{"compound": "La2PdAgGe2", "space_group": "P-6m2", "system": "(11-20) surface, 4.4 Å film", "method": "HISS", "remark": "doubtful: it includes the strain energy of another functional's geometry", "surface energy per unit area [J m⁻²]": 1.2}
{"compound": "MnZn₃Te₄", "space_group": "P4̄2m", "method": "LDA", "max. atomic spin moment ms [μB]": 4.553}
{"compound": "SrPd₂Ga (101̄0)", "space_group": "P6₃/mmc", "system": "7.5 Å film", "method": "SevenNet-l3i5 (machine-learned potential)", "surface energy per unit area [J m⁻²]": 1.1}
{"compound": "CuRhF₆", "space_group": "P3̄1c", "system": "neutral Cu-site vacancy (VCu), 48-atom cell", "method": "HISS", "net spin magnetisation per cell [μB]": 13}